Computed values

Task: estimate the r²SCAN result for sodium dissolved at low concentration in B$_{4}$Co$_{3}$Fe in Pm, No. 6.
Answer: dissolution energy of sodium 2.99 eV, solution energy of Na at the solubility limit 3.13 eV and Na-induced volume change per dopant atom 4.6 Å^3